Computed values

crystal & symmetry & system & functional & remark & result \\
\hline
MgCd$_{2}$Se$_{3}$ & P3m1 & As$_{\mathrm{Se}}$ center (site 2 of 6), 1 in 18 & mBJ & doubtful & net spin moment of the cell 1 μB; largest spin moment on one atom 0.307 μB \\
SiC & P3m1 & N substituting for C (site 4 of 5), 5% N & PBEsol & doubtful & net spin moment of the cell 0.109 μB; largest spin moment on one atom 0.005 μB \\
InAl3N4 & P3m1 & neutral N vacancy (site 3 of 4), 32-atom cell & PBE & doubtful & net spin moment of the cell 0.499 μB; largest spin moment on one atom 0.018 μB \\
cubic lithium zinc antimonide & - & Sn$_{\mathrm{Sb}}$ center, 1 in 8 & HSE03 & doubtful & net spin moment of the cell 0.250 μB; largest spin moment on one atom 0.051 μB \\
cubic BZO & - & Fe$_{\mathrm{Zr}}$ center, 14.3% Fe & PBEsol & - & net spin moment of the cell 4 μB; largest spin moment on one atom 3.442 μB \\
pyrite cobalt disulphide & - & Se$_{\mathrm{S}}$ center, 12.5% Se & PBEsol & doubtful & net spin moment of the cell 2.501 μB \\
ordered Si$_{0.5}$Ge$_{0.25}$Sn$_{0.25}$ & P3m1 & V$_{\mathrm{Si}}^{0}$ center (next to 1 Ge and 3 Sn), 36-atom cell & PBE & doubtful & net spin moment of the cell 0.217 μB; largest spin moment on one atom 0.022 μB \\
Y$_{2}$Sc$_{3}$N$_{5}$ & C2/m & C$_{\mathrm{N}}$ center (next to 3 Sc and 3 Y), 1 in 15 & PBEsol & doubtful & net spin moment of the cell 0.103 μB; largest spin moment on one atom 0.023 μB \\
Sc$_{2}$MgO$_{4}$ & Fd$\bar{3}$m & V$_{\mathrm{Mg}}^{0}$ center, 28-atom cell & AM05 & - & net spin moment of the cell 2 μB; largest spin moment on one atom 0.360 μB \\
YAl$_{3}$O$_{6}$ & R3 & Ge$_{\mathrm{Al}}$ center (site 1 of 3), 8.33% Ge & PBEsol & - & net spin moment of the cell 0.990 μB; largest spin moment on one atom 0.250 μB \\
Zr$_{2}$TiGeO$_{8}$ & Cm & N$_{\mathrm{O}}$ center (site 6 of 8), 12.5% N & SCAN & - & net spin moment of the cell 1 μB; largest spin moment on one atom 0.286 μB \\
aluminium selenide & R3 & V$_{\mathrm{Al}}^{0}$ center (3-fold site), 30-atom cell & r2SCAN & doubtful: the moment doesn't fit the electron count, so bands are partly filled on this k-mesh & net spin moment of the cell 0.614 μB; largest spin moment on one atom 0.069 μB \\
InGa6YN8 & P-42m & Zn substituting for Ga (site 1 of 3), 1 in 12 & LDA & doubtful & net spin moment of the cell 0.333 μB; largest spin moment on one atom 0.075 μB \\
SnSi7 & P-43m & neutral Sn vacancy, 32-atom cell & WC & doubtful: the moment doesn't fit the electron count, so bands are partly filled on this k-mesh & net spin moment of the cell 0.645 μB; largest spin moment on one atom 0.038 μB \\
Na$_{4}$Li$_{2}$MnCl$_{8}$ & I4/mmm & Br$_{\mathrm{Cl}}$ center (next to 2 Li and 4 Na), 1 in 16 & r2SCAN & - & net spin moment of the cell 10 μB; largest spin moment on one atom 4.455 μB \\
Mg$_{6}$S$_{2}$Se$_{3}$Te & P3m1 & Cl$_{\mathrm{Se}}$ center (site 1 of 3), 1 in 12 & r2SCAN+rVV10 & doubtful: the moment doesn't fit the electron count, so bands are partly filled on this k-mesh & net spin moment of the cell 0.556 μB; largest spin moment on one atom 0.018 μB \\
Bi$_{2}$GaAlO$_{6}$ & R3 & Ti$_{\mathrm{Bi}}$ center (site 1 of 2), 1 in 8 & PW91+U & - & net spin moment of the cell 1 μB; largest spin moment on one atom 0.929 μB \\
ZrSnS$_{2}$Se$_{2}$ & Pm & P$_{\mathrm{Se}}$ center (next to 2 Sn and 1 Zr), 1 in 8 & PBE & doubtful & net spin moment of the cell 0.408 μB; largest spin moment on one atom 0.238 μB \\
Al$_{7}$P$_{2}$As$_{5}$ & R3m & Hg$_{\mathrm{Al}}$ center (site 7 of 7), 1 in 28 & PBEsol+D3 & doubtful: the moment doesn't fit the electron count, so bands are partly filled on this k-mesh & net spin moment of the cell 0.556 μB; largest spin moment on one atom 0.120 μB \\
rhombohedral BFO & - & Pb$_{\mathrm{Bi}}$ center, 1 in 6 & AM05 & - & net spin moment of the cell 1 μB; largest spin moment on one atom 3.629 μB \\
Cu2ZnGeTe4 & I-42m & Mn substituting for Cu, 1 in 8 & PBEsol & doubtful: the moment doesn't fit the electron count, so bands are partly filled on this k-mesh & net spin moment of the cell 4.379 μB; largest spin moment on one atom 3.893 μB \\
Al$_{3}$PAs$_{2}$ & I$\bar{4}$m2 & V$_{\mathrm{As}}^{0}$ center, 54-atom cell & RPBE & doubtful: the moment doesn't fit the electron count, so bands are partly filled on this k-mesh & net spin moment of the cell 0.556 μB; largest spin moment on one atom 0.088 μB \\
MgZnAl$_{4}$O$_{8}$ & I$\bar{4}$m2 & Ge$_{\mathrm{Al}}$ center, 1 in 8 & PBEsol & doubtful & net spin moment of the cell 0.004 μB; largest spin moment on one atom 0.002 μB \\
ordered In$_{0.5}$Al$_{0.5}$P & P$\bar{4}$m2 & Pb$_{\mathrm{In}}$ center, 1 in 8 & HSE06 & doubtful & net spin moment of the cell 0.500 μB; largest spin moment on one atom 0.053 μB \\
YSc$_{2}$N$_{3}$ & P$\bar{3}$m1 & C$_{\mathrm{N}}$ center (site 3 of 3), 5.56% C & PBE & doubtful & net spin moment of the cell 0.175 μB; largest spin moment on one atom 0.054 μB \\
ordered Sc$_{0.6}$In$_{0.4}$N & R$\bar{3}$m & V$_{\mathrm{Sc}}^{0}$ center (site 2 of 2), 30-atom cell & LDA & doubtful: the moment doesn't fit the electron count, so bands are partly filled on this k-mesh & net spin moment of the cell 1.343 μB; largest spin moment on one atom 0.313 μB \\
GaAlS3 & P-1 & neutral Ga vacancy, 30-atom cell & PBE & - & net spin moment of the cell 0.999 μB; largest spin moment on one atom 0.299 μB \\
ordered MoSe$_{1.5}$Te$_{0.5}$ & P$\bar{3}$m1 & Sb$_{\mathrm{Te}}$ center, 1 in 6 & LDA & doubtful & net spin moment of the cell 0.341 μB; largest spin moment on one atom 0.044 μB \\
MgCd$_{2}$ZnSe$_{4}$ & R3m & As$_{\mathrm{Se}}$ center (next to 3 Cd and 1 Mg), 6.25% As & LAK & doubtful: the moment doesn't fit the electron count, so bands are partly filled on this k-mesh & net spin moment of the cell 0.778 μB; largest spin moment on one atom 0.234 μB \\
Ge5SnN8 & Pm & neutral N vacancy (site 5 of 8), 28-atom cell & PBE & doubtful: the moment doesn't fit the electron count, so bands are partly filled on this k-mesh & net spin moment of the cell 0.556 μB; largest spin moment on one atom 0.040 μB \\
β-InSe & P63/mmc & Cl substituting for Se, 1 in 16 & r2SCAN+D4 & doubtful: the moment doesn't fit the electron count, so bands are partly filled on this k-mesh & net spin moment of the cell 0.556 μB; largest spin moment on one atom 0.056 μB \\
zinc-blende GaAs & F-43m & Fe substituting for Ga, 1 in 16 & r2SCAN & - & net spin moment of the cell 4.997 μB; largest spin moment on one atom 3.579 μB \\